{"compound": "one Y atom on free-standing monolayer h-BN with a 21.8° tilt boundary of pentagons and heptagons, with N-N bonds", "system": "where it lands from below", "method": "r²SCAN+rVV10", "remark": "this method missed its lab check", "height above the sheet's mid-plane [Å]": -2.18}
{"compound": "monoclinic Ga₂O₃", "system": "carbon-hydrogen pair (C(O)–Hᵢ), on O bonded to 3 Ga at 1.91 Å on average, magnetization 1 μB per cell at charge +2 and 0 μB per cell at charge +1, not the lowest-energy form at charge +1", "method": "HISS + one-dimensional multiphonon theory with HSE06 coupling", "remark": "it has rearranged away from the named sites; one charge is never the lowest (negative U); other routes probably dominate; such values missed their lab check badly, and real capture can be far faster", "direct multiphonon capture cross-section at 300 K (electron capture at charge +2) [cm²]": 4e-15}
{"compound": "wurtzite GaN", "system": "calcium-lithium pair (Ca(Ga)–Liᵢ), charge +1, spin 1/2, about Cs symmetry, nucleus: Ga with 4 N at 1.91 to 2.00 Å, 2.0 Å from the atom with the most spin", "method": "DFT-HSE06", "remark": "the isotropic part lacks core polarization", "principal ⁶⁹Ga hyperfine value (smallest in size) [MHz]": -63.9, "principal ⁶⁹Ga hyperfine value (middle in size) [MHz]": -67.0, "principal ⁶⁹Ga hyperfine value (largest in size) [MHz]": -72.5}
{"compound": "In–As bond oxidation in In(OH)₂(H₂O)-AsH₂ (InAs cluster model) by aqueous H₂O₂", "system": "stepwise oxidation mechanism, 2 additional explicit waters, etchant concentration 1 mol/L", "method": "PBE0-D3(BJ)/SMD//B3LYP-D4", "remark": "this method missed its lab check; includes the metal's uptake of water; the metal may hold too few waters", "Gibbs energy of the reactant complex relative to the separated reactants (25 °C) [kJ/mol]": -20.1, "Gibbs energy of the first transition state relative to the separated reactants (In-O forms and H transfer, 25 °C) [kJ/mol]": 22.2, "Gibbs energy of the intermediate relative to the separated reactants (with the bond whole and a new group other than water on the metal, 25 °C) [kJ/mol]": -8.9, "Gibbs energy of the second transition state relative to the separated reactants (As-O forms, In-As breaks, O-O breaks and H transfer, 25 °C) [kJ/mol]": 100.3, "Gibbs energy of the product complex relative to the separated reactants (25 °C) [kJ/mol]": -256.6}
{"compound": "cubic Sc2O3", "space_group": "Ia-3", "system": "vacancy of Sc next to interstitial H, charge 0, on the Sc site with 6 O at 2.08 to 2.16 Å, atom: O with 1 H at 0.98 Å and 3 Sc at 2.15 to 2.24 Å, 1.0 Å from the defect", "method": "PBEsol ΔSCF on r²SCAN geometries", "remark": "such values missed their lab check", "core-level O 1s binding-energy shift (relative to the perfect crystal) [eV]": 1.39}
{"compound": "WO₃", "space_group": "P2₁/c", "system": "ruthenium interstitial", "method": "DFT-HSE06", "remark": "a lower state may be missing; a less sure level; less sure for a partly filled d or f shell; an unsure finite-size correction; the host's gap is unsure; this method missed its lab check", "transition level above valence band (+6/+5) [eV]": 0.74, "transition level below conduction band (+6/+5) [eV]": 2.43}
{"compound": "wurtzite AlN", "system": "gallium-germanium pair (Ga(Al)–Ge(Al)), charge +1, atom: Ga with 4 N at 1.93 to 1.98 Å, part of the defect", "method": "HSE06 ΔSCF on r²SCAN geometries", "remark": "such values missed their lab check, which had only other elements", "core-level Ga 2p binding-energy shift (relative to Ga on Al's site at charge 0) [eV]": 0.58}
{"compound": "gaseous Rh(C5Me5)(CO)2", "system": "name: dicarbonyl(pentamethylcyclopentadienyl)rhodium", "method": "G0W0@ωB97X-D3(BJ)//ωB97X-D3(BJ)", "remark": "not checked against measurements", "binding energy of occupied level 1 (counted from the highest, with levels of like energy grouped) [eV]": 6.8, "binding energy of occupied level 2 (counted from the highest, with levels of like energy grouped) [eV]": 8.0, "binding energy of occupied level 3 (counted from the highest, with levels of like energy grouped) [eV]": 8.8, "binding energy of occupied level 4 (counted from the highest, with levels of like energy grouped) [eV]": 9.0, "binding energy of occupied level 5 (counted from the highest, with levels of like energy grouped) [eV]": 9.7, "binding energy of occupied level 6 (counted from the highest, with levels of like energy grouped) [eV]": 9.8}
{"compound": "gaseous Ge(SiCl3)Cl3", "system": "name: trichloro(trichlorosilyl)germane", "method": "binary-encounter-Bethe (BEB) theory on G0W0 levels//ωB97X-D3(BJ)", "remark": "not checked against measurements", "electron energy at the peak of the ionization cross section [eV]": 68}
{"compound": "Si-terminated ZrSi₂(021) with one Zr atom 4.6 Å below the surface replaced by Pt", "system": "axis convention c < a < b, Pt does not stay on the substitutional site", "method": "rev-vdW-DF2", "remark": "this method missed its lab check on pure metals", "substitution energy (Pt taken from solid Pt, Zr returned to solid Zr) [eV]": 2.75}
{"compound": "gaseous Ru(CO)2(N2)", "system": "name: dicarbonyl(dinitrogen)ruthenium", "method": "G0W0@ωB97X-D3(BJ)//ωB97X-D3(BJ)", "remark": "not checked against measurements", "binding energy of occupied level 7 (counted from the highest, with levels of like energy grouped) [eV]": 15.8, "binding energy of occupied level 8 (counted from the highest, with levels of like energy grouped) [eV]": 16.7, "binding energy of occupied level 9 (counted from the highest, with levels of like energy grouped) [eV]": 17.3, "binding energy of occupied level 10 (counted from the highest, with levels of like energy grouped) [eV]": 18.4, "binding energy of occupied level 11 (counted from the highest, with levels of like energy grouped) [eV]": 20.5, "binding energy of occupied level 12 (counted from the highest, with levels of like energy grouped) [eV]": 34.1}
{"compound": "amorphous oxide with a metal composition of In:Ga:Zn = 3:1:2", "system": "O atom (bonded to 2 In and 1 Zn; 2.77 Å from the defect) at an O vacancy with one H 2.8 Å away (charge -1; as H on metal; the missing O was bonded to 2 In, 1 Ga and 1 Zn; the metals nearest to the vacant site are In at 1.5 Å, In at 2.1 Å, Zn at 2.2 Å, Ga at 2.2 Å and Ga at 3.4 Å)", "method": "LAK on r²SCAN geometries", "remark": "such values missed their lab check; a learned potential made the glass; metals trap two of the electrons, and in HSE06 such forms are almost never as stable as charge +1", "quadrupole coupling C_Q of ¹⁷O [MHz]": 3.24}
{"compound": "amorphous In-Ga mixed oxide with a molar In-to-Ga ratio of 1:5", "system": "O atom (bonded to 3 Ga; 2.73 Å from the defect) at an O vacancy (charge +2; the missing O was bonded to 4 Ga; nearest metals Ga at 2.1 Å, Ga at 2.3 Å, Ga at 2.4 Å, Ga at 2.7 Å and Ga at 3.1 Å)", "method": "HSE06 on r²SCAN geometries", "remark": "such values missed their lab check; a learned potential made the glass; includes a lasting rearrangement of the glass", "quadrupole coupling C_Q of ¹⁷O [MHz]": 7.03}
{"compound": "reaction of adsorbed Ir(hfac) with adsorbed H giving adsorbed Ir and adsorbed Hhfac on Ir(111)", "system": "Hhfac: hexafluoroacetylacetone (enol), hfac: hexafluoroacetylacetonate", "method": "rev-vdW-DF2", "remark": "this method puts whole depositions too far uphill", "reaction energy (each species adsorbed separately) [eV]": 0.43}
{"compound": "amorphous SiO₂ with an amorphous Hf₀.₅Zr₀.₅O₂ overlayer", "system": "Si atom (bonded to 4 O at 1.58 to 1.70 Å; 2.3 Å from the defect's centre; 0.9 Å into the amorphous SiO2 from the interface) at interstitial H (charge +1; 1.7 Å into the amorphous SiO2 from the interface) in a stack", "method": "HSE06 ΔSCF", "remark": "atoms' shifts narrowly missed their lab check; one small model of the interface; the frozen core made Si's shifts 12% too large in test molecules", "core-level Si 2p binding-energy shift (relative to the mean line inside the amorphous SiO2 without the defect) [eV]": -0.03}
{"compound": "CHCHCCHC* → CHCHCCC* + H* step on the (001) face of Al/Cu-terminated η2-CuAl, indexed with b < c < a", "method": "RPBE//rev-vdW-DF2", "remark": "not checked against measurements", "reaction energy (each species adsorbed separately) [eV]": 0.33}
{"compound": "NbOI₂-structured NbOI₂ in the monolayer limit", "system": "biaxial strain of +1%, optimized from a polar starting geometry", "method": "DFT (LDA)", "remark": "not checked against measurements", "2D stress along the metal-oxygen chain axis (positive if tensile) [N/m]": 1.90, "2D stress along the halogen-bridged axis (positive if tensile) [N/m]": 0.72}
{"compound": "Ti in the core of the Σ13 (510)[001] STGB in FCC Al", "system": "GB solute coverage = 0.82 atoms nm⁻²", "method": "RPBE", "remark": "the same calculation in r2SCAN missed its lab check", "segregation energy from its most stable site in bulk Al (negative if bound) (most stable site) [eV]": -0.12}
{"compound": "amorphous oxide with a metal composition of In:Ga:Zn = 5:1:6", "system": "O atom (bonded to 1 In and 4 Zn; to 2 In and 2 Zn without the defect; 3.71 Å from the defect) at interstitial H (charge -1; as a hydroxyl; nearest metals Zn at 2.2 Å, Zn at 2.4 Å, In at 2.5 Å, Zn at 2.7 Å and In at 2.7 Å)", "method": "HSE06 on r²SCAN geometries", "remark": "such values missed their lab check; a learned potential made the glass; it may ionize in a larger cell; metals trap two of the electrons, and in HSE06 such forms are almost never as stable as charge +1", "quadrupole coupling C_Q of ¹⁷O [MHz]": 3.37}
{"compound": "bilayer of BiTeBr (Te-Bi-Br from the bottom) on BiTeBr (Br-Bi-Te from the bottom) sliding from AcB CaB to AcB AbC stacking", "system": "stacking written from the bottom layer up, anion sites capitalized", "method": "HSE06-D3(BJ) on r²SCAN+rVV10 geometries", "remark": "not checked against measurements", "change in the electrostatic potential step (vacuum above minus below) [mV]": 66.4, "switchable 2D polarization (half the magnitude of the change in the vertical dipole per area) [pC/m]": 0.294}
{"compound": "amorphous Ga-Zn mixed oxide with a molar Ga-to-Zn ratio of 2:1", "system": "O atom (bonded to 2 Ga and 1 Zn; 3.47 Å from the defect) at interstitial H (charge -1; as a hydroxyl; nearest metals Ga at 2.4 Å, Ga at 2.4 Å, Ga at 2.6 Å, Ga at 2.9 Å and Ga at 3.0 Å)", "method": "HSE06 on r²SCAN geometries", "remark": "such values missed their lab check; a learned potential made the glass; metals trap two of the electrons; includes a lasting rearrangement of the glass", "quadrupole coupling C_Q of ¹⁷O [MHz]": 5.43}
{"compound": "low quartz (SiO₂)", "system": "germanium-nitrogen pair (Ge(Si)–N(O)), most favourable atomic arrangement for each defect charge", "method": "DFT-HSE06", "remark": "not checked against measurements", "lowest principal value of the elastic dipole (positive if it expands the crystal) (charge -1, Fermi level at the valence band top) [eV]": -0.7, "middle principal value of the elastic dipole (positive if it expands the crystal) (charge -1, Fermi level at the valence band top) [eV]": 0.2, "highest principal value of the elastic dipole (positive if it expands the crystal) (charge -1, Fermi level at the valence band top) [eV]": 4.5}
{"compound": "one W adatom on the Cu(100) surface biaxially compressed by 3%", "method": "r²SCAN+rVV10", "remark": "functionals disagree on its spin", "distance to the nearest Cu atom (at the easiest hop's saddle) [Å]": 2.41, "height above the clean surface's outermost atom (at the easiest hop's saddle) [Å]": 1.93, "Bader charge (at the easiest hop's saddle) [e]": 0.24, "magnitude of its Hirshfeld spin moment (at the easiest hop's saddle) [μB]": 3.82}
{"compound": "dissociation of adsorbed SiH₃Cl into SiH₃* and Cl* on Ni-terminated δ-Ni₂Si(100) (lattice parameters b < a < c) bearing 13.4 Si atoms per nm²", "system": "A = 1.05 nm²", "method": "harmonic transition-state theory on RPBE//rev-vdW-DF2", "remark": "the reactant is unbound in this method, so this means little", "log10 of the forward rate constant in s⁻¹ (200 °C)": 4.8, "log10 of the forward rate constant in s⁻¹ (300 °C)": 6.0, "log10 of the forward rate constant in s⁻¹ (400 °C)": 6.9}